DFT results

When Al substituting for Zn adjacent to a Zn monovacancy (Al_Zn–V_Zn) in sphalerite (ZnS) (charge -1, Cs symmetry, atom: the defect's Al, with 4 S as neighbours) is calculated with r²SCAN (remark: the defect has a further local mode, which wasn't calculated), the highest local vibrational mode (LVM) frequency with only this atom allowed to move is 387 cm^-1, the single-atom vibrational frequency along the axis of intermediate stiffness with all other atoms frozen is 339 cm^-1 and the single-atom vibrational frequency in the softest direction with all other atoms frozen is 334 cm^-1.

When C on N's site next to a vacancy of B in BN in F-43m (charge -1, nearly C3v symmetry, atom: the defect's C, with 3 B as neighbours) is calculated with HSE06 at r2SCAN's lattice, the highest local vibrational mode (LVM) frequency with only this atom allowed to move is 997 cm^-1.

When N on O's site next to N on O's site in bixbyite In2O3 in Ia-3 (charge +3, C2 symmetry, atom: the other of the defect's two N, with 1 N and 3 In as neighbours) is calculated with r²SCAN, the highest local vibrational mode (LVM) frequency with only this atom allowed to move is 1297 cm^-1, the single-atom vibrational frequency along the axis of intermediate stiffness with all other atoms frozen is 337 cm^-1 and the single-atom vibrational frequency in the softest direction with all other atoms frozen is 247 cm^-1.

We ran PBEsol at r2SCAN's lattice on S on a lattice site adjacent to a Ni interstitial (S_Si–Ni_i) in Si (charge 0, Cs symmetry, atom: the defect's S, with 1 Ni and 3 Si as neighbours) and found that its highest single-atom vibrational wavenumber in a 64-site cell with one k-point and all other atoms frozen is 336 cm^-1.

When Cl substituting for Se (Cl_Se) in 2H-WSe2 (2H polytype, at the measured lattice, charge +1, C3v symmetry, atom: the defect's Cl, with 3 W as neighbours) is calculated with r²SCAN, the highest local vibrational mode (LVM) frequency with only this atom allowed to move is 283 cm^-1, the single-atom vibrational frequency along the axis of intermediate stiffness with all other atoms frozen is 274 cm^-1 and the single-atom vibrational frequency in the softest direction with all other atoms frozen is 270 cm^-1.

We ran r²SCAN on Al substituting for Hf adjacent to Si substituting for Hf (Al_Hf–Si_Hf) in ordered Hf0.5Zr0.5O2 in #7 (polar orthorhombic phase, Hf and Zr in alternate (001) planes, charge -1, C1 symmetry, atom: the defect's Si, with 4 O as neighbours) and found that its highest local vibrational mode (LVM) frequency with only this atom allowed to move is 654 cm^-1, its single-atom vibrational frequency along the axis of intermediate stiffness with all other atoms frozen is 628 cm^-1 and its single-atom vibrational frequency in the softest direction with all other atoms frozen is 553 cm^-1.

We ran r²SCAN on N substituting for O adjacent to N substituting for O (N_O–N_O) in hexagonal La2O3 in #164 (charge +2, at a 6-fold site of O and a 4-fold site of O, Cs symmetry, atom: the other of the defect's two N, with 1 N and 6 La as neighbours) and found that its highest local vibrational mode (LVM) frequency with only this atom allowed to move is 1066 cm^-1, its single-atom vibrational frequency along the axis of intermediate stiffness with all other atoms frozen is 304 cm^-1 and its single-atom vibrational frequency in the softest direction with all other atoms frozen is 226 cm^-1.

When Si substituting for Al adjacent to a La monovacancy (Si_Al–V_La) in rhombohedral LaAlO3 in #167 (charge -2, C1 symmetry, atom: the defect's Si, with 6 O as neighbours) is calculated with PBEsol at r2SCAN's lattice, the highest local vibrational mode (LVM) frequency with only this atom allowed to move is 480 cm^-1.

We ran r²SCAN on P substituting for Si adjacent to P substituting for Si (P_Si–P_Si) in zircon-type HfSiO4 (charge 0, C1 symmetry, atom: the defect's P with the longer distance to its nearest O, with 3 O and 1 Si as neighbours) (remark: the structure may be metastable in r2SCAN) and found that its highest local vibrational mode (LVM) frequency with only this atom allowed to move is 725 cm^-1, its single-atom vibrational frequency along the axis of intermediate stiffness with all other atoms frozen is 585 cm^-1 and its single-atom vibrational frequency in the softest direction with all other atoms frozen is 565 cm^-1.

We ran r²SCAN on C on N's site next to Si on Al's site in wurtzite AlN in P63mc (charge 0, Cs symmetry, atom: the defect's C, with 1 Si and 3 Al as neighbours) and found that its highest local vibrational mode (LVM) frequency with only this atom allowed to move is 855 cm^-1, its single-atom vibrational frequency along the axis of intermediate stiffness with all other atoms frozen is 730 cm^-1 and its single-atom vibrational frequency in the softest direction with all other atoms frozen is 704 cm^-1.

When O on C's site next to P on Si's site in 3C-SiC in F-43m (3C polytype, charge +1, C3v symmetry, atom: the defect's O, with 3 Si as neighbours) is calculated with PBEsol at r2SCAN's lattice, the highest local vibrational mode (LVM) frequency with only this atom allowed to move is 502 cm^-1.

We ran r²SCAN on N substituting for S adjacent to Ta substituting for W (N_S–Ta_W) in tungstenite (WS2) in #194 (2H polytype, at the measured lattice, charge 0, Cs symmetry, atom: the defect's N, with 2 W and 1 Ta as neighbours) and found that its highest local vibrational mode (LVM) frequency with only this atom allowed to move is 617 cm^-1, its single-atom vibrational frequency along the axis of intermediate stiffness with all other atoms frozen is 594 cm^-1 and its single-atom vibrational frequency in the softest direction with all other atoms frozen is 575 cm^-1.

When F substituting for O adjacent to a N monovacancy (F_O–V_N) in Si2N2O in #36 (charge -1, C1 symmetry, atom: the defect's F, with 1 Si as neighbours) is calculated with HSE06 at r2SCAN's lattice, the highest local vibrational mode (LVM) frequency with only this atom allowed to move is 566 cm^-1.

We ran r²SCAN on O on a lattice site adjacent to O on a lattice site (O_C–O_C) in C in #227 (charge -1, Cs but nearly C2h symmetry, atom: the defect's O with the longer distance to its nearest C, with 2 C as neighbours) and found that its highest local vibrational mode (LVM) frequency with only this atom allowed to move is 910 cm^-1, its single-atom vibrational frequency along the axis of intermediate stiffness with all other atoms frozen is 773 cm^-1 and its single-atom vibrational frequency in the softest direction with all other atoms frozen is 421 cm^-1.

When Al substituting for Zn adjacent to a H interstitial (Al_Zn–H_i) in ZnTe (charge 0, C3v symmetry, atom: the defect's Al, with 1 H and 4 Te as neighbours) is calculated with r²SCAN, the highest local vibrational mode (LVM) frequency with only this atom allowed to move is 335 cm^-1, the single-atom vibrational frequency along the axis of intermediate stiffness with all other atoms frozen is 304 cm^-1 and the single-atom vibrational frequency in the softest direction with all other atoms frozen is 303 cm^-1.

We ran r²SCAN on In substituting for Ga adjacent to a F interstitial (In_Ga–F_i) in GaN (charge -1, Cs symmetry, atom: the defect's F, with 3 Ga, 6 N and 1 In as neighbours) (remark: further local modes may be missing) and found that its highest local vibrational mode (LVM) frequency with only this atom allowed to move is 481 cm^-1, its single-atom vibrational frequency along the axis of intermediate stiffness with all other atoms frozen is 462 cm^-1 and its single-atom vibrational frequency in the softest direction with all other atoms frozen is 402 cm^-1.

When F substituting for O adjacent to a H interstitial (F_O–H_i) in ferroelectric orthorhombic HfO2 (charge -2, at a 3-fold site of O, C1 symmetry, atom: the defect's F, with 1 H, 3 Hf and 5 O as neighbours) is calculated with r²SCAN, the highest local vibrational mode (LVM) frequency with only this atom allowed to move is 412 cm^-1, the single-atom vibrational frequency along the axis of intermediate stiffness with all other atoms frozen is 352 cm^-1 and the single-atom vibrational frequency in the softest direction with all other atoms frozen is 275 cm^-1.

We ran r²SCAN on N on O's site next to a vacancy of O in cubic Sc2O3 in Ia-3 (charge -1, C1 symmetry, atom: the defect's N, with 4 Sc as neighbours) and found that its highest local vibrational mode (LVM) frequency with only this atom allowed to move is 642 cm^-1, its single-atom vibrational frequency along the axis of intermediate stiffness with all other atoms frozen is 529 cm^-1 and its single-atom vibrational frequency in the softest direction with all other atoms frozen is 482 cm^-1.

When Ti on Zr's site next to interstitial O in monoclinic ZrO2 in P21/c (charge +1, C1 symmetry, atom: the defect's O, with 1 O and 3 Zr as neighbours) is calculated with r²SCAN, the highest local vibrational mode (LVM) frequency with only this atom allowed to move is 699 cm^-1, the single-atom vibrational frequency along the axis of intermediate stiffness with all other atoms frozen is 481 cm^-1 and the single-atom vibrational frequency in the softest direction with all other atoms frozen is 284 cm^-1.

When a Ga monovacancy adjacent to a H interstitial (V_Ga–H_i) in GaP (charge -2, C3v symmetry, atom: the defect's H, with 1 P as neighbours) is calculated with r²SCAN, the highest local vibrational mode (LVM) frequency with only this atom allowed to move is 2298 cm^-1, the single-atom vibrational frequency along the axis of intermediate stiffness with all other atoms frozen is 581 cm^-1 and the single-atom vibrational frequency in the softest direction with all other atoms frozen is 577 cm^-1.

When P on Si's site next to Sn on Si's site in α-quartz SiO2 in P3221 (charge 0, C1 symmetry, atom: the defect's P, with 4 O as neighbours) is calculated with r²SCAN, the highest local vibrational mode (LVM) frequency with only this atom allowed to move is 814 cm^-1, the single-atom vibrational frequency along the axis of intermediate stiffness with all other atoms frozen is 736 cm^-1 and the single-atom vibrational frequency in the softest direction with all other atoms frozen is 720 cm^-1.

When N substituting for O adjacent to Na substituting for Mg (N_O–Na_Mg) in MgO (charge +4, Cs symmetry, atom: the defect's Na, with 5 O and 1 N as neighbours) is calculated with r²SCAN, the highest local vibrational mode (LVM) frequency with only this atom allowed to move is 419 cm^-1, the single-atom vibrational frequency along the axis of intermediate stiffness with all other atoms frozen is 356 cm^-1 and the single-atom vibrational frequency in the softest direction with all other atoms frozen is 321 cm^-1.

We ran r²SCAN on a vacancy of S next to interstitial H in 2H-MoS2 in P63/mmc (2H polytype, at the measured lattice, charge -1, C3v symmetry, atom: the defect's H, with 3 Mo and 1 S as neighbours) and found that its highest local vibrational mode (LVM) frequency with only this atom allowed to move is 1115 cm^-1, its single-atom vibrational frequency along the axis of intermediate stiffness with all other atoms frozen is 542 cm^-1 and its single-atom vibrational frequency in the softest direction with all other atoms frozen is 531 cm^-1.